Computed values

compound & case & functional & remark & KIE (k$_{H}$/k$_{D}$) of the reverse reaction at 125 °C & KIE (k$_{H}$/k$_{D}$) of the reverse reaction at 400 °C \\
\hline
threefold-coordinated Si atom bonded to one Ge, one O and one Si near the interface of SiO$_{2}$ with Si$_{0.5}$Ge$_{0.5}$(001) pseudomorphically strained to Si & 0.7 Å into the Si0.5Ge0.5 from interface 2, total charge -1, reaction: Si-H + H in a bond of the channel → bare Si + H2 & r2SCAN + harmonic transition-state theory & one path at one site in one model; the bonds that change differ from those named; the products have a lower arrangement; only H's modes are counted, with one too many at the saddle; no tunnelling; the same calculation in HSE06 missed its lab check & 2.0 & 1.6 \\
a-La$_{2}$O$_{3}$/a-SiO$_{2}$ interface with a nearby oxygen vacancy & 0.3 Å into the amorphous SiO2 from interface 1, total charge 0, reaction: the O vacancy + H2 → 2 H on its cations & r2SCAN + harmonic transition-state theory & one path at one site in one model; the H2 is bound to the site; only H's modes are counted, with one too many at the saddle; no tunnelling; not checked against measurements & 0.9 & 0.9 \\